| Compound | Symmetry | experimental value | Method | Bulk modulus K [GPa] |
|---|---|---|---|---|
| Mg2RhGe | P63/mmc | - | r²SCAN | 96 |
| CaLaPt2P2 | P-6m2 | - | r²SCAN | 107 |
| divanadium phosphide | #62 | - | r²SCAN | 219 |
| La3Pd6Al2 | #229 | - | r²SCAN | 91 |
| BaCaMg | #107 | - | r²SCAN | 16 |
| InB3O6 | #29 | - | r²SCAN | 146 |
| Rb2Cr3Te6 | #12 | - | r²SCAN | 29 |
| tetrafluorogermane | #217 | - | r2SCAN+rVV10 | 14 |
| ScPdGe | #189 | - | r2SCAN+rVV10 | 136 |
| SrGaAsO | #186 | - | r²SCAN | 65 |
| Th5Rh2 | C2/c | - | r²SCAN | 69 |
| Zn2NBr | #33 | - | r²SCAN | 50 |
| Ti2Ta2In | #139 | - | GGA-PBEsol | 140 |
| aluminium orthophosphate | #82 | AlPO4 (berlinite, P3121): bulk modulus = 36 GPa (single crystal, isothermal, K' assumed 4, diamond anvil cell XRD) | r2SCAN+rVV10 | 22 |
| Sr2F5 | #72 | - | r²SCAN | 75 |
| AgAlSeS | Cc | - | r²SCAN | 63 |